formula, symmetry, system, theory, surface energy [J/m^2]
Ge3Si6C, Cm, "(010) surface, 5.6 Å film", PBEsol, 1.3